DFT results

SrPt2Ga4 in Pnma
functional: r²SCAN
formation energy from the elements: -0.73 eV atom⁻¹